Simulation summary

## In5P3As2 (R3m), (11-20) surface, 6.4 Å film
r²SCAN results
remark: doubtful: it includes the strain energy of another functional's geometry
surface energy per unit area: 0.69 J/m^2

## monoclinic LiSbSe2(010) (Cm), slab thickness = 11.4 Å
RPBE results
remark: doubtful: it includes the strain energy of another functional's geometry
surface energy per unit area: 0.05 J/m^2

## tetragonal Ca3BN3 (P4/mmm), C substitutional on N (next to 1 B), 1 in every 12 substituted
GGA-PBEsol results
calculated widest DOS gap near the Fermi level EF: 1.163 eV
calculated energy gap between occupied and unoccupied states: 0.000 eV

## rhombohedral CsNbF6 (R-3)
HSE06@PBE results
calculated lowest direct band-gap energy E_dir: 8.319 eV

## Cd3SeTe2 (P3m1), (11-20) surface, 8.9 Å film
PW91 results
calculated band gap: 1.45 eV

## monoclinic Ti3MoSi2C6 (C2)
r2SCAN+D3(BJ)-ATM results
DOS within ~0.4 eV of EF: 0.430 states/eV per atom

## rhombohedral InAlO3 (R3c)
GGA-PBEsol results
E_f: -2.32 eV atom⁻¹

## tetragonal Mg4CdO5 (I4/m), Cu substitutional on Cd, 1 in every 4 substituted
r2SCAN+D3(BJ) results
energy of substitution: 0.79 eV

## TaMn (Cmmm), (100) surface, 6.4 Å film
GGA-PBE results
surface energy per unit area: 2.35 J/m^2

## monoclinic SnGeS4 (P2/m)
PBE+D3(BJ) results
mean atomic volume: 21.0 Å³/atom

## trigonal Al2Cu(0001) (P-3m1), slab thickness = 18.7 Å
LDA results
DOS within ~0.2 eV of EF: 0.387 states/eV per atom

## trigonal Al2NAs (P3m1)
LDA results
DOS within ~0.4 eV of EF: 0.105 states/eV per atom

## rhombohedral Ag4Al3GaO8 (R-3m)
WC results
E_f: -1.85 eV atom⁻¹

## Cu3Sn (P63/mmc), neutral Cu vacancy, 24-atom cell
GGA-PBE results
DOS within ~0.4 eV of EF: 0.286 states/eV per atom

## hexagonal Sc2Al(11-20) (P63/mmc), slab thickness = 4.9 Å
PET-OMat-S (machine-learned potential) results
surface energy per unit area: 1.11 J/m^2

## orthorhombic WMo(100) (Cmmm), slab thickness = 6.3 Å
GGA-PBEsol results
electron work function: 4.11 eV